Simulation summary

formula  space group  case  method  remark  result
Co3PtAl4  P4/mmm, no. 123  -  r2SCAN meta-GGA  -  electronic density of states near the Fermi level (within about 0.4 eV) 0.453 states/eV per atom
WNiSi  Pnma  (001) surface, 10.4 Å film  r2SCAN+rVV10  -  electronic density of states near the Fermi level (within about 0.2 eV) 0.565 states/eV per atom
rhombohedral molybdenum(IV) sulfide  -  Y dopant on a Mo site, 1 in 12  HSE06+D3(BJ)  doubtful: it includes the strain energy of another functional's geometry  substitution energy E_sub 1.11 eV
Zr4RhGe(100)  I422, no. 97  13.1 Å film  HSE06 hybrid DFT  -  E_vac − EF 3.11 eV
AuCu3-type YTl3  Pm-3m  neutral Y vacancy, 32-atom cell  r2SCAN meta-GGA  -  average outward displacement of the defect's nearest neighbors -0.084 angstrom; largest displacement magnitude among host-lattice atoms 0.084 angstrom
CdCr2S4 (cadmium thiochromite)  I41/amd, no. 141  Sb dopant on a Cd site, 1 in 4  r2SCAN meta-GGA  -  substitution energy E_sub 2.69 eV
Zr2CoGe(110)  P21/m, no. 11  9.0 Å film  WC  -  electronic density of states near the Fermi level (within about 0.2 eV) 0.929 states/eV per atom
Mg2Cd3STe4(11-20)  R3m, no. 160  4.5 Å film  HSE06 hybrid DFT  -  CBM depth below vacuum 3.00 eV
CuCo6Pd  Amm2, no. 38  -  DFT (PBEsol)  -  electronic density of states near the Fermi level (within about 0.4 eV) 0.991 states/eV per atom; spin polarisation in the vicinity of the Fermi level -68.64 %; maximum site-projected spin moment 1.727 Bohr magnetons
TaRuNiCu  Pmmm  Fe substituting for Cu, 1 in 8  r2SCAN meta-GGA  -  electronic density of states near the Fermi level (within about 0.4 eV) 0.366 states/eV per atom; spin polarisation in the vicinity of the Fermi level -22.55 %; total magnetic moment per cell 1.728 Bohr magnetons; maximum site-projected spin moment 2.224 Bohr magnetons
LiLuTe2(11-20)  R-3m, no. 166  6.3 Å film  DFT-LDA  -  ionization potential (IP) 4.66 eV
Rh2Pd3  R-3m  (10-11) surface, 9.4 Å film  HSE06 hybrid DFT  doubtful: it includes the strain energy of another functional's geometry  E_surf 1.81 J/m^2